| formula | case | theory | remark | result |
|---|---|---|---|---|
| oxidation of Ge(OH)₃-SiH₃ (cluster model of SiGe) at the Ge-Si bond by CH₃CO₃H in the presence of HF in water | nonconcerted oxidation, 3 additional explicit H₂O, 1 M preformed etchant complex | ωB97M-V/SMD//B3LYP-D4 | this method missed its lab check; the vibrations don't confirm a saddle | electronic energy of the eighth transition state relative to the separated reactants (H transfer) -53.5 kJ/mol |
| IrSi(011) surface step from Ir(CH₂CHCH₂)(CO)₃* + H* to Ir(CO)₃* + CH₃CHCH₂* (terminating layer Si, crystal axes b < a < c) | - | rev-vdW-DF2 | this method missed its lab check; a lower path, on which other bonds change too, may exist; a much lower path may exist | ΔE‡ from the separately adsorbed reactants 1.34 eV |